1. Na₂O₁₀Sm₂Ti₃ (space group #139): HSE06 (remark: 4f levels left out) computed electronic band gap 3.7 eV